First-principles data

formula & system & method & remark & electronic reaction energy ΔE_r [eV] & free energy of reaction, ΔG_r, at 200 °C and a partial pressure of 1 bar for each gas [eV] & free energy of reaction, ΔG_r, at 300 °C and a partial pressure of 1 bar for each gas [eV] & free energy of reaction, ΔG_r, at 400 °C and a partial pressure of 1 bar for each gas [eV] \\
\hline
reaction Ru(CH2CHCH2)2(cod)(g) + 14 NH3(g) → Ru(s) + 14 HCN(g) + 25 H2(g) & cod: 1,5-cyclooctadiene & r2SCAN+rVV10//rev-vdW-DF2 & this method missed its lab check, putting depositions too far uphill & 33.96 & 12.54 & 9.27 & 5.94 \\
the reaction Mo(C6H6)2(g) + 4 O3(g) → Mo(s) + C6H6(g) + 6 CO2(g) + 3 H2(g) & - & r2SCAN+rVV10//rev-vdW-DF2 & this method missed its lab check, putting depositions too far uphill & -31.83 & -35.31 & -35.97 & -36.64 \\
reaction Rh(C2H4)2Cp(g) + 18 HCOOH(g) → Rh(s) + 27 CO(g) + 31/2 H2(g) + 9 H2O(g) & - & RPBE//rev-vdW-DF2 & this method missed its lab check, putting depositions too far uphill & 23.59 & -2.86 & -7.42 & -11.98 \\